Within HSE06 on r²SCAN geometries, an O atom (bonded to 2 Ga and 1 Zn; 3.88 Å from the defect) at an O vacancy holding one H (charge -1; as H on metal; the missing O was bonded to 2 In, 1 Ga and 1 Zn; nearest metals Zn at 1.9 Å, In at 2.3 Å, In at 2.3 Å, Ga at 2.5 Å and In at 3.4 Å) in In-Ga-Zn oxide (amorphous, 1:2:1 metal atomic ratio) (remark: such values missed their lab check; a learned potential made the glass; it may ionize in a larger cell; metals trap two of the electrons, and in HSE06 such forms are almost never as stable as charge +1) is found to have a C_Q(¹⁷O) of 5.10 MHz.

the aqueous cleavage of the Si-N bond of Si(OH)3-NHSiH3 (a cluster model of silicon nitride) by water (4 further explicit waters, in pure water, associative path) was studied in ωB97M-V/C-PCM//B3LYP-D4 (remark: this method missed its lab check; the change with temperature is unreliable; ωB97M-V's Si-N barriers are far below those from measured etch rates), where its decadic logarithm of the Eyring–Polanyi rate per bond in s⁻¹ at 80 °C in neat water equals -2.2 and its decadic logarithm of the Eyring–Polanyi rate per bond in s⁻¹ at 160 °C in neat water equals -1.4.

Within r²SCAN+rVV10 on rev-vdW-DF2 geometries, an ordered monolayer of the thiol C8H18S (R-SH → RS* + ½ H2, R = octyl) on bare Ru(10-10) (remark: not checked against measurements; a small difference, which magnifies errors) is found to have a ΔE_rxn per additional molecule for a coverage change from 3.49 to 4.36 nm⁻² (exothermic if negative) of -3.1 eV.

Within HSE06, an O vacancy near the interface in HfO₂/SiO₂/Si(001) (a-SiO₂, 0.1 Å from interface 3, the 2nd SiO₂/HfO₂ interface, site with 3 Hf neighbours) (remark: one site in one model; this method missed its lab check) is found to have an E_t − E_v (+1/0), Si of 0.36 eV, an E_CBM(Si) − ε(+1/0) of 0.77 eV, a thermodynamic transition level ε(+1/0) relative to the valence band maximum of amorphous HfO₂ of 3.58 eV, a (+1/0) charge transition level below the CBM of amorphous HfO₂ of 1.98 eV, a thermodynamic transition level ε(+1/0) relative to the valence band maximum of amorphous SiO₂ of 4.22 eV and a (+1/0) charge transition level below the CBM of amorphous SiO₂ of 3.26 eV.

Within r²SCAN, Ca-doped wurtzite ZnO with Ca on 25% of cation sites ((0001) film biaxially strained by -2%, one Zn₃₆Ca₁₂O₄₈ SQS, P reversal in 48 f.u., lowest path found, path unconstrained) (remark: not checked against measurements) is found to have a ferroelectric switching barrier of 44.8 meV per formula unit.

Within DD-PBE0, a substitutional fluorine impurity (F_O) in amorphous In-Ga-Zn-O of composition In:Ga:Zn = 5:1:6 (In–O bond distances of 2.14, 2.20 and 2.21 Å at this oxygen site before the defect is introduced) (remark: a learned potential made the glass; not checked against measurements; one site in one model) is found to have a Fermi level, counted upwards from the conduction band minimum, at which the ion takes two electrons and parts into a neutral O vacancy and a distant ion (charge +1) of 0.28 eV.

the gas-phase addition reaction of WO₂Cl₂ with HBr giving WO(OH)BrCl₂ was studied in CCSD(T)//ωB97X-D3(BJ) (remark: not checked against measurements; part of the path wasn't followed, so the barrier may be higher; its basis overbinds saddles with such heavy atoms, so the barrier is probably too low), where its activation enthalpy ΔH‡ at 298 K for the singlet pathway from isolated reactants equals 37.4 kJ/mol.

Within LAK on r²SCAN geometries, a Ga atom (bonded to 4 O; 3.84 Å from the defect) at an O vacancy holding one H (charge -1; as H on metal; the missing O was bonded to 3 Ga; nearest metals Ga at 1.8 Å, Ga at 1.8 Å, Ga at 2.0 Å, Ga at 3.3 Å and Ga at 3.6 Å) in amorphous In-Ga oxide (In:Ga = 1:5) (remark: such values missed their lab check; a learned potential made the glass; metals trap two of the electrons, and in HSE06 such forms are almost never as stable as charge +1) is found to have a C_Q(⁷¹Ga) of -19.1 MHz.

The reaction Hf-O + H2 → Hf-H + H-O of one molecule with one Hf-O bond in a-Hf₂Si₂O₅N₂ (arithmetic mean across 3 typical bonds) was studied in rev-vdW-DF2 on r²SCAN+rVV10 geometries (remark: barely checked against measurements; a learned potential made the glass; probably about 0.2 eV too low, to judge by coupled cluster on molecules; the search is unsure in glasses with a metal; at some sites the attacked bond doesn't fully break), where its TS energy (relative to the isolated molecule and bare glass) equals 2.06 eV.

Within PBEsol, the band of the O-H stretch of weakly hydrogen-bonded OH bonded to Si (2 modes per cell) at the reacting site after the step In-O-H* + HfCl4 → In-O-HfCl3* + HCl (earlier: InMe3 binds at O-H and loses Me as CH4, then H2O replaces the grafted group's Me with OH, releasing CH4 (twice)) on hydroxylated (101) face of α-cristobalite SiO₂ with 4.9 OH nm⁻² present as single silanols (supercell cross-section 1.6 nm²) (remark: not checked against measurements; another conformer than in r2SCAN+rVV10; the product may have lower forms; rough, from few k-points) is found to have an in-plane IR intensity per cell (x + y) of 870 km/mol.

Within TASK, a regular Si atom (as a self-trapping site) near the interface of SiO2 on Si(001) (model 2) (distance to interface 2 = 4.9 Å, in a-SiO₂, O coordination number 4) (remark: one site in one model; shallow levels aren't counted) is found to have a defect charge stable across the Si bandgap of 0.00 e.

Within dielectric-dependent r²SCAN hybrid on r²SCAN geometries, Ge_Ga substitutional defect in the Ga core of a pure-edge Lomer dislocation in GaAs in #216 (Burgers vector 1/2⟨110⟩, line along ⟨110⟩, glide plane (001), core structure: 5/7 ring, one defect per 16.0 Å of line) (remark: the same calculation in r2SCAN missed its lab check in Si; includes the potential of a charged line, which depends on the cell; the crystal between the cell's cores is strongly sheared) is found to have a dislocation binding energy of the defect with charge +1, positive if attractive of 1.05 eV.